DFT results

| formula | symmetry | case | method | remark | surface energy [J/m²] | measured |
|---|---|---|---|---|---|---|
| NiFe | R-3m | (10-10) surface, 5.7 Å film | r²SCAN | doubtful: it includes the strain energy of another functional's geometry | 2.4 | - |
| ScInN2 | C2/m | (010) surface, 6.5 Å film | GGA-PBEsol | doubtful: it includes the strain energy of another functional's geometry | 2.2 | - |
| LiH(110) surface | No. 225 | t_film = 9.9 Å | GGA-PBE | - | 0.8 | - |
| B2 MgAu | Pm-3m | (110) surface, 20.8 Å film | GGA-PBEsol | - | 1.0 | - |
| In2GaSb3 | Imm2 | (010) surface, 20.7 Å film | MACE-MPA-0 (machine-learned potential) | - | 0.4 | - |
| Cu₂SrS₂(100) surface | No. 139 | t_film = 11.2 Å | r2SCAN+D3(BJ)-ATM | - | 1.1 | - |
| ReGe₂(100) surface | No. 12 | t_film = 4.0 Å | r²SCAN | - | 1.7 | - |
| NiRuSi₂(001) surface | No. 4 | t_film = 4.6 Å | PET-OMat-S+D3(BJ) (machine-learned potential) | - | 2.5 | - |
| NbYO₄(001) surface | No. 13 | t_film = 7.9 Å | GGA-PBEsol | - | 1.0 | - |
| WMo | Cmmm | (010) surface, 11.2 Å film | r2SCAN+rVV10 | doubtful: it includes the strain energy of another functional's geometry | 3.6 | - |
| ZnCd₂S₂Se(112̄0) surface | No. 156 | t_film = 6.2 Å | GGA-PBE | - | 0.4 | - |
| CoNaO₂(010) surface | No. 59 | t_film = 6.5 Å | PET-OMat-S (machine-learned potential) | - | 0.3 | - |
| Pr(111) surface | No. 225 | t_film = 5.2 Å | CHGNet 0.3.0 (machine-learned potential) | - | 0.5 | - |
| FeB(001) surface | No. 63 | t_film = 7.4 Å | r²SCAN | doubtful: it includes the strain energy of another functional's geometry | 3.1 | - |
| WCoP(001) surface | No. 62 | t_film = 10.0 Å | r²SCAN | doubtful: it includes the strain energy of another functional's geometry | 2.5 | - |
| AlGa₂Sb₃(100) surface | No. 44 | t_film = 6.6 Å | GGA-PBE | - | 0.5 | - |
| CoRuSi₂(100) surface | No. 4 | t_film = 9.1 Å | PET-OMat-S (machine-learned potential) | - | 2.4 | - |
| SnPb₄Se₄Te(112̄0) surface | No. 160 | t_film = 8.7 Å | GGA-PBEsol | - | 0.4 | - |
| ordered In₀.₅Ga₀.₅P(100) surface | No. 31 | t_film = 8.0 Å | MACE-MPA-0+D3(BJ) (machine-learned potential) | - | 0.8 | - |
| RuSc₃C₄(100) surface | No. 71 | t_film = 4.9 Å | MACE-MPA-0 (machine-learned potential) | - | 1.8 | - |
| L11 CuPt(101̄0) surface | No. 166 | t_film = 4.7 Å | CHGNet 0.3.0 (machine-learned potential) | - | 1.2 | - |
| ordered SnS₀.₅Te₀.₅(010) surface | No. 8 | t_film = 4.3 Å | r²SCAN | doubtful: it includes the strain energy of another functional's geometry | 0.1 | - |
| ordered CdSe₀.₂₅Te₀.₇₅(010) surface | No. 8 | t_film = 9.2 Å | r2SCAN+D3(BJ) | doubtful: it includes the strain energy of another functional's geometry | 0.3 | - |
| Al₂NiCo(110) surface | No. 123 | t_film = 4.0 Å | CHGNet 0.3.0 (machine-learned potential) | - | 1.3 | - |
| ordered Ta₀.₈Nb₀.₂C(100) surface | No. 12 | t_film = 18.3 Å | r²SCAN | doubtful: it includes the strain energy of another functional's geometry | 3.4 | - |
| B1 NaCl(110) surface | - | t_film = 8.1 Å | PBE+D3(BJ) | doubtful: it includes the strain energy of another functional's geometry | 0.5 | NaCl (Fm-3m): surface energy = 0.3 J/m² (in air, splitting) |
| rock-salt TiN | Fm-3m | (110) surface, 7.4 Å film | MEAM (force field) | - | 3.3 | - |
| ordered Hf₀.₅Zr₀.₅(112̄0) surface | No. 187 | t_film = 9.5 Å | GGA-PBEsol | - | 1.9 | - |
| ordered Mg₀.₂Zn₀.₈S(100) surface | No. 82 | t_film = 17.1 Å | PBEsol+D3 | doubtful: it includes the strain energy of another functional's geometry | 1.3 | - |
| galena (PbS) | No. 225 | (001) slab, t_film = 12.0 Å | LDA | doubtful: it includes the strain energy of another functional's geometry | 0.3 | - |
| rock salt BiSc(110) surface | No. 225 | t_film = 8.4 Å | PET-OMAD-S (machine-learned potential) | - | 1.0 | - |
| β-Si₃N₄(0001) surface | No. 176 | t_film = 7.3 Å | GGA-PBEsol | - | 2.9 | Si3N4 (phase not stated): mean surface energy = 1.8 J/m² (clean powder) |